Simulation summary

We ran transition-state theory on HSE06-D3(BJ)//r²SCAN+rVV10 on the reaction O-H* + MoCl5 → O-MoCl4* + HCl at a full inhibitor layer of bis(dimethylamino)dimethylsilane (bound by SiMe2(NMe2)2 + H* → SiC4H12N* + C2H7N; 2.1 per nm²) on amorphous SiO2 with 4.1 OH per nm² (1.45 nm² cell, gas at 10 Pa) (remark: not checked against measurements; its electronic state is in doubt; one patch of a glass that a learned potential made; the slab has a lower form; with estimated vibrations) and found that its log10(net TOF / s⁻¹) at 250 °C, without competing reactions is -4.7, its log10(net TOF / s⁻¹) at 400 °C, without competing reactions is -3.9 and its log10(net TOF / s⁻¹) at 550 °C, without competing reactions is -3.4.